Within HSE06 on r2SCAN geometries, an O atom (bonded to 1 Ga and 3 Zn; 2.93 Å from the defect) at interstitial H (charge -1; as H on metal; nearest metals Zn at 1.7 Å, Zn at 1.8 Å, Zn at 1.9 Å, Zn at 2.4 Å and Ga at 3.1 Å) in amorphous 1:3:6 indium-gallium-zinc oxide (remark: such values missed their lab check; a learned potential made the glass; usually not the lowest form at this charge; includes a lasting rearrangement of the glass) is found to have an electric quadrupole coupling constant C_Q of the O-17 nucleus of 2.33 MHz.

Within PBEsol ΔSCF on r2SCAN+rVV10 geometries, a Cl atom (in Cl2Si; bonded to Si, and to Hf of the surface) of the adsorbed product of the step SiCl3* → SiCl2* + Cl* (earlier: Si2Cl6 dissociates at its bond to SiCl3; SiCl3 = trichlorosilyl) on clean monoclinic HfO2(-111) slab (surface coverage 0.76 nm⁻²) (remark: its lab check passed, but had no case like this; the product may have lower forms) is found to have a Cl 2p3/2 binding energy (referenced to the vacuum level of the adsorbate-free surface, calibrated to one measured line) of 205.41 eV.

Within rev-vdW-DF2, the loss of the acac ligand from Rh(acac)* to give Rh* and acac* on Rh(100) (acac: acetylacetonate) (remark: this method puts whole depositions too far uphill) is found to have a surface reaction energy ΔE, each adsorbate in its own cell of 0.09 eV.

Al(C2H5)(EtCp) adsorbed on Al/Ru-terminated RuAl(110) was studied in RPBE//rev-vdW-DF2 (remark: the same calculation in rev-vdW-DF2 missed its lab check; an adsorbate's ring lies on the surface, and has nearly left its metal; some starts fell apart, so it may be short-lived), where its E_form (ref. Al(s), CH4(g), H2(g)) equals 8.56 eV.

Within DFT-r2SCAN, cubic SrTiO3 (Pm-3m) with Cl on 4.17% of the O sites (2.1×10²¹ cm⁻³) (periodic array of neutral dopants, at the undoped r2SCAN lattice, no spin-orbit coupling) (remark: not checked against measurements; forms that distort the whole host were lower) is found to have a zone-folding-corrected Fermi velocity ratio vF(doped)/vF(undoped band) of 1.01, a retained spectral weight (unfolded band, Fermi surface) of 91 %, a site-projected band weight on Cl (Fermi surface) of 0.9 % and a replaced-atom character of the undoped band at the Fermi surface of 0.1 %.

Within HISS, an O vacancy with 2 Y in place of 2 Hf beside it near the interface of monoclinic HfO2(001) on amorphous SiO2 (0.7 Å into the monoclinic HfO2 from interface 1) (remark: one site in one model; a hybrid's energy for a metal is a doubtful reference; not checked against measurements) is found to have a passivation reaction energy (negative if exothermic) exchanging atoms with hcp Y and hcp Hf (Fermi level at mid-gap of monoclinic HfO2) of -0.66 eV.

Within DFT-HSE06, the (Sr_Hf–La_Zr) defect complex in ordered Hf0.5Zr0.5O2 [Pc, monoclinic] (polar orthorhombic phase, Hf and Zr in alternate (001) planes, charge 0, spin 1/2, about C1 symmetry, nucleus: Hf with 7 O at 2.06 to 2.23 Å, 3.19 Å from the atom with the most spin) (remark: the defect's images may have set the spin's place; the isotropic part lacks core polarization) is found to have a Hf-177 isotropic HFCC of -9.79 MHz and a ¹⁷⁷Hf dipolar HFC A_dip (A∥ = A_iso + 2A_dip) of -0.41 MHz.

The (V_Ga–Ca_Ga) defect complex in wurtzite gallium nitride [P63mc, hexagonal] (net magnetization 2 μB (q = -2), 1 μB (q = -3)) was studied in HISS (remark: one charge is never the lowest (negative U); the pair isn't bound at some charges; such values missed their lab check), where its classical (Franck-Condon) emission energy for radiative electron capture at charge -2 equals 0.84 eV, its vertical photoionization energy for electron emission from charge state -3 equals 2.26 eV, its vertical transition energy for radiative hole capture, initial charge state -3 equals 1.79 eV and its vertical photoionisation energy for hole release from charge state -2 equals 3.21 eV.

An As_i center in Bi3SbTe6 [R-3m, rhombohedral] (ordered alloy, at the chemical-potential limit that minimizes the defect formation energy, μ_As = 0 eV referenced to the element) was studied in r2SCAN+rVV10 with HSE06 band edges (remark: a lower state may be missing; the defect may not keep this charge in a larger cell; not checked against measurements), where its E_form at the VBM (q = +5) equals 1.41 eV and its E_form at the VBM (q = +4) equals 1.04 eV.

the reaction SiH3SiHSiH3* → SiH3SiH* + SiH3* on Ni/Si-terminated NiSi(010) (axes b < a < c) was studied in harmonic transition-state theory on RPBE//rev-vdW-DF2 (remark: the surface itself rearranges; an adsorbate has partly split), where its 200 °C forward rate constant, log10(k/s⁻¹) equals 10.6, its 300 °C forward rate constant, log10(k/s⁻¹) equals 11.1 and its 400 °C forward rate constant, log10(k/s⁻¹) equals 11.4.

Within HSE06 on r2SCAN geometries, an O atom (bonded to 2 In and 1 Ga at 1.88 to 2.24 Å) in amorphous 1:1:4 indium-gallium-zinc oxide (defect-free, melt-quenched sample 5) (remark: such values missed their lab check; a learned potential made the glass; the sign means little, as η is near 1) is found to have an electric quadrupole coupling constant C_Q of the O-17 nucleus of -4.06 MHz.

Within PBEsol on rescaled r2SCAN geometries, a freestanding (10-10) thin film (t = 1.61 nm) of tantalum disilicide [P6222, hexagonal] (23 atomic layers, symmetric Si termination, as-cut d12 = 0.66 Å to the subsurface Si layer) (remark: not checked against measurements) is found to have an energy per atom relative to the bulk crystal at 0 K (excess atoms referenced to diamond-structure Si) of 0.235 eV/atom and a surface energy per nominal area at 0 K (excess atoms referenced to diamond-cubic Si) of 2.11 J/m².

The ligand transfer O* + CF4 → O-CF3* + F*, which hands F to a top Mg atom (originally bonded to 5 O) on bare MgO(100) (1.41 nm² cell) was studied in r2SCAN+rVV10, where its TS Bader partial charge on the reacting Mg atom equals 1.75 e, its TS Bader partial charge on the reacting O atom equals -1.41 e, its TS Bader partial charge on the reacting C atom equals 2.11 e and its TS Bader partial charge on the reacting F atom equals -0.61 e.

one Cl atom on suspended single-layer 1H-MoS2 with one upper-face S replaced by O was studied in transition-state theory on RPBE-D3(0) on r2SCAN+rVV10 geometries (remark: not checked against measurements; bonds of the sheet break open; new bonds form within the sheet; the atom probably desorbs more easily than it passes; rough, by a factor of ten or more; no tunnelling), where its log₁₀ of the TST rate in s⁻¹ for crossing the sheet, starting where a guest arriving from above lands, 25 °C equals -115.0 and its log₁₀ of the TST rate in s⁻¹ for crossing the sheet, starting where a guest arriving from above lands, 400 °C equals -44.7.

the reaction CH3OH* → CH2OH* + H* on Mo(110) precovered with 2.3 (EtCp) per nm² (1.75 nm² cell) was studied in harmonic transition-state theory on optB88-vdW//rev-vdW-DF2 (remark: the same calculation in rev-vdW-DF2 missed its lab check on clean surfaces' barriers), where its 200 °C forward rate constant, log10(k/s⁻¹) equals 4.6, its 300 °C forward rate constant, log10(k/s⁻¹) equals 5.8, its 400 °C forward rate constant, log10(k/s⁻¹) equals 6.6 and its log10(k_rev/s⁻¹) at 300 °C, per site at unit coverages equals 2.0.

A Cl_i center in hafnium nitride [Fm-3m, cubic] (ground-state configuration, Cl substitutes on the N sublattice and kicks the N atom out, 4 N + 6 Hf nearest neighbours, N atoms displaced from ideal positions) was studied in DFT-r2SCAN (remark: rough, from a coarse k-mesh), where its relaxation volume ΔV_rel equals 23.5 Å3.